{"formula": "HfAgZn", "sg": "P4/nmm", "case": "neutral Hf interstitial, 24-atom cell", "xc": "optPBE-vdW", "density of states within about 0.4 eV of the Fermi level [states/eV per atom]": 0.523}
{"formula": "In₇As₂Sb₅", "sg": "C2/m", "case": "Ge substituting for As, 1 of 6 replaced", "xc": "GGA-PBEsol", "remark": "doubtful: it relaxed to a cell whose proportions differ from the given one's by over 8%", "density of states within about 0.4 eV of the Fermi level [states/eV per atom]": 0.532}